DFT results

La5Fe2Al3 (space group Cmcm) / DFT (r2SCAN) / La-5d N(EF) per eV per La atom: 0.83 / La-4f N(EF) per eV per La atom: 0.093 / Fe-3d N(EF) per eV per Fe atom: 0.68 / Al-3p N(EF) per eV per Al atom: 0.39
SrCaAgGe (space group F-43m) / DFT (r2SCAN) / Sr-4d N(EF) per eV per Sr atom: 0.47 / Ca-3d N(EF) per eV per Ca atom: 0.42 / Ag-4d N(EF) per eV per Ag atom: 0.048 / Ge-4s N(EF) per eV per Ge atom: 0.016 / Ge-4p N(EF) per eV per Ge atom: 0.91